Computed values

formula; symmetry; case; theory; lowest optical phonon at the zone centre (negative if imaginary) [cm⁻¹]; mean electronic relative permittivity; long-wavelength refractive index (mean over directions)
Ca6S5Se; C2/m, monoclinic; uniaxial strain ε = -2% along [100]; GGA-PBEsol; 126.0; 5.351; 2.313